When CSi3 (space group P-4m2) is calculated with GFN1-xTB (tight binding), the lowest ω_opt(Γ) (< 0 if imaginary) is 180.9 cm-1.